When Zr2CO [R-3m] (-0.5% axial strain in the [0001] direction) is calculated with HISS+SOC, the computed band-gap energy is 0.0 eV.